At the optB86b-vdW level, a 5-layer stack of BN in Ab Bc Ca Bc Cb stacking (sites lettered from the bottom, anions in capitals) (remark: not checked against measurements) shows a mean on-site electrostatic potential of layer 2 with respect to that of layer 1 (layers labeled from the bottom) of 163.2 mV, a mean on-site electrostatic potential of layer 3 with respect to that of layer 2 (layers labeled from the bottom) of 141.0 mV, a mean on-site electrostatic potential of layer 4 with respect to that of layer 3 (layers labeled from the bottom) of -137.6 mV and a mean on-site electrostatic potential of layer 5 with respect to that of layer 4 (layers labeled from the bottom) of -26.0 mV.